At the r²SCAN level, the Pd3Sr–HfO2 interface (remark: a learned potential made the glass) shows a work function of the parted electrode of 2.76 eV and a unrelaxed work of separation of 2.18 J/m².
According to r²SCAN, the Al3Co–Al2O3 interface (remark: a learned potential made the glass) has a work function of the parted electrode of 4.18 eV and a unrelaxed work of separation of 1.34 J/m².
According to r²SCAN, Y on amorphous HfO2 (remark: a learned potential made the glass) has a work function of the parted electrode of 3.08 eV.
According to r²SCAN, the YSi3–HfO2 interface (remark: a learned potential made the glass) has a work function of the parted electrode of 3.21 eV and a unrelaxed work of separation of 2.07 J/m².
According to r²SCAN, the Os3Sn–ZrO2 interface (remark: a learned potential made the glass) has a work function of the parted electrode of 4.55 eV and a unrelaxed work of separation of 0.520 J/m².
At the r²SCAN level, the V3Sn–ZrO2 interface (remark: a learned potential made the glass) shows a work function of the parted electrode of 4.05 eV and a unrelaxed work of separation of 1.57 J/m².
According to r²SCAN, Cr on amorphous HfO2 (remark: a learned potential made the glass) has a work function of the parted electrode of 4.03 eV and a unrelaxed work of separation of 3.07 J/m².
At the r²SCAN level, the Bi3Hf–Al2O3 interface (remark: a learned potential made the glass) shows a work function of the parted electrode of 4.05 eV and a unrelaxed work of separation of 0.522 J/m².